Simulation summary

KHgCl3 (Pm-3m) / r2SCAN / theoretical electronic band gap 0.00 eV